Computed values

formula & symmetry & system & functional & remark & result \\
\hline
Nb$_3$Au$_2$ & I4/mmm & - & PBEsol & without LO-TO splitting & highest Γ-point phonon frequency 248 cm^-1 \\
MgBeSi$_2$As$_4$ & I$\bar{4}$ & - & r2SCAN+rVV10 & - & volume 21.0 Å³/atom \\
ScNb2Mn3 & P4/mmm & at 8 GPa & r2SCAN-L & doubtful: the cells may be in different spin or electronic states, so their differences needn't come from the stated change & magnetic moment per atom 0.20 μ_B/atom \\
TiMoS$_3$Se & Cm & on the lattice of TiZrS3Se & optB86b-vdW & - & N(E) within ~0.2 eV of E$_F$ 0.622 states/eV per atom; spin polarization P close to the Fermi level 33.16 %; maximum atom-resolved spin moment 1.352 μB \\